## BeZrIrAl in F-43m
rSCAN results
directional harmonic mean hole mass ⟨1/mh*⟩⁻¹: 0.473 m_0